{"formula": "Ir3Mn", "sg": "I4/mmm", "case": "neutral Ir vacancy (V_Ir) (site 1 of 2), 32-atom host supercell, Mn-rich regime", "xc": "PET-OMat-S (machine-learned potential)", "energy of formation [eV]": 2.1}